RbZrCl5 (space group C2/m, #12) (compare: mixture) was studied in RPBE, where its volume in RPBE equals 38.21 Å³ per atom and its formation energy in RPBE equals -1.870 eV per atom.

Within r²SCAN, Sr2VN3 (space group C2/c, #15) is found to have a magnetic moment of 0.0 μB/atom.